| crystal | symmetry | theory | average volume per atom [Å³/atom] |
|---|---|---|---|
| hafnium tantalum silicide (HfTa2Si2) | No. 127 | r2SCAN | 16.2 |
| hafnium tantalum platinum silicide (HfTa3Pt4Si4) | No. 6 | PBEsol | 15.1 |
| PtSeO4 | No. 63 | r²SCAN+D3(BJ) | 11.8 |
| Sc-Ni compound Sc5Ni | No. 2 | r2SCAN | 21.8 |